Computed values

With HSE06 ΔSCF on r2SCAN geometries, we obtain for an In atom (with a share of the trapped electrons; neighbours O at 2.13, 2.23, 2.26, 2.26 and 2.31 Å; nearest metal In at 2.75 Å; 2.09 Å from the defect) at an O vacancy holding one H (charge -1; as H on metal; the missing O was bonded to 3 In; nearest metals In at 1.4 Å, In at 2.1 Å, In at 2.3 Å, Zn at 2.9 Å and Zn at 3.3 Å) in a-In–Ga–Zn–O with cation ratio In:Ga:Zn = 4:2:3 (remark: not checked against measurements; a learned potential made the glass; it may ionize in a larger cell; metals trap two of the electrons, and in HSE06 such forms are almost never as stable as charge +1; without the cell's charged background, about 0.2 eV higher per unit of positive charge) a core-level In 3d binding-energy shift (relative to its element's mean in the defect-free film) of -0.83 eV.

Calculations on an O atom (bonded to 1 In and 2 Zn; 3.36 Å from the defect) at an O vacancy (charge 0; the missing O was bonded to 1 In and 2 Zn; nearest metals In at 2.0 Å, Zn at 2.2 Å, Zn at 2.6 Å, Ga at 3.1 Å and Ga at 3.3 Å) in low-density amorphous structure of InGaZnO$_{4}$ at 4.75 grams per cubic centimetre with r2SCAN (remark: not checked against measurements; a learned potential made the glass; includes a lasting rearrangement of the glass; with the core hole its sign may differ) yield an initial-state O 1s binding-energy shift (relative to its element's mean in the defect-free film) of -0.71 eV and an initial-state O 1s binding-energy shift (relative to the same atom without the defect) of 0.04 eV.